Calculated properties

Task: estimate the the mean of r2SCAN and BEEF-vdW result for oxygen on Rh(111) at -2% strain.
Answer: O adatom adsorption energy (1/4 ML) -1.89 eV, differential O adsorption energy from 1/4 to 1/2 ML -1.45 eV, oxygen adsorption energy for the coverage step from 1/2 to 1 ML -0.28 eV, ΔΦ at 1/4 ML 0.71 eV, vertical vibrational frequency of oxygen at a coverage of 1/4 monolayer 498 1/cm and energy change on swapping the surface and subsurface layers under oxygen 0.00 eV/atom

Task: estimate the r2SCAN (VASP, relaxed, cutoff ev: 420, datasets: semicore, spin orbit: False) result for In for Si in the film (site 1, with 4 Ti and 3 Si as neighbours) at a contact of amorphous Ti0.50Si0.50 on Si, sample 3.
Answer: segregation energy with respect to a bulk site -0.63 eV, electron barrier height shift 0.066 eV and ΔV on dopant incorporation 7.02 Å3